DFT results

DFT (r2SCAN) run on In₃Te in No. 166, (112̄0) face, 6.2 Å thick film finished: calculated band gap = 0.00 eV